DFT results

compound  space group  theory  shear modulus [GPa]  Young's modulus [GPa]
Cs3SiF7  P4/mbm  r2SCAN+rVV10  13  35